Q: What does HSE06 on r2SCAN geometries give for an O atom (bonded to 1 In, 1 Ga and 1 Zn at 1.87 to 2.12 Å) in amorphous InGaZnO4 cooled from the melt at 3 K/ps (sample 5, generated by quenching, no defect introduced) (remark: such values missed their lab check; a learned potential made the glass)?
A: The quadrupole coupling C_Q of ¹⁷O is 4.28 MHz.